Simulation summary

orthorhombic Pt10SnPb [Pmmm], 1/1 SL
functional: r2SCAN
average distance from Pb to its 12 nearest neighbors: 2.878 Å

monoclinic Cu2AlInBr8 [C2], 1/1 SL
functional: HSE06
heat of formation: -0.98 eV per atom

ZrTiTaVN2 [Pma2], 2 + 2 superlattice
functional: HLE17
average DOS within approximately ±0.4 eV of the Fermi level: 0.550 states/eV per atom

tetragonal Fe2Pt3Co [P4/mmm]
functional: PET-OMat-S (machine-learned potential)
heat of formation: -0.19 eV per atom

orthorhombic Fe2CoNi2Ir7 [Cmmm], 1/1 SL
functional: HSE06
remark: doubtful: it includes the strain energy of another functional's geometry
heat of formation: -0.08 eV per atom

monoclinic CoNiSi2 [P2_1/m], 2/2 SL
functional: PBEsol+SOC
theoretical bandgap energy: 0.00 eV

rhombohedral IrPtAl2 [R-3m], 4/4 SL
functional: v2-sregTM
theoretical bandgap energy: 0.00 eV

SrNiCuAu [Pm], 1 + 1 superlattice
functional: r2SCAN
theoretical bandgap energy: 0.00 eV

Po3Bi2, nanosheet, 180°-twisted bilayer, Po-on-Po stacking
functional: LDA
remark: doubtful: the gap is so narrow that the bands may be crossed or inverted
theoretical bandgap energy: 0.10 eV

HfBiTe, nanosheet, parallel-stacked bilayer, Te on top of Hf
functional: rev-vdW-DF2
average DOS within approximately ±0.2 eV of the Fermi level: 0.469 states/eV per atom
binding energy per unit area between the two layers: 0.374 J/m2

trigonal TlSnBi [P3m1]
functional: mBEEF
average DOS within approximately ±0.4 eV of the Fermi level: 0.482 states/eV per atom

rhombohedral Hf2ZnN [R-3m]
functional: MS0
remark: doubtful: it includes the strain energy of another functional's geometry
heat of formation: -0.99 eV per atom